Simulation summary

HSE06 on r2SCAN geometries predicts that a Ga atom (bonded to 4 O; 3.80 Å from the defect) at an O vacancy (charge +2; the missing O was bonded to 1 Ga and 3 Zn; nearest metals Zn at 2.0 Å, Zn at 2.5 Å, Zn at 2.7 Å, Ga at 2.8 Å and Ga at 3.1 Å) in a-InGaZnO (In:Ga:Zn = 1:3:6) (remark: such values missed their lab check; a learned potential made the glass; includes a lasting rearrangement of the glass) has a C_Q(⁷¹Ga) of -15.9 MHz.
LAK on r2SCAN geometries predicts that a Ga atom (bonded to 4 O at 1.82 to 1.85 Å) in low-density amorphous InGaZnO$_{4}$ (5.53 g/cm³) (no defects, quench #7) (remark: such values missed their lab check; a learned potential made the glass) has a C_Q(⁷¹Ga) of -7.2 MHz.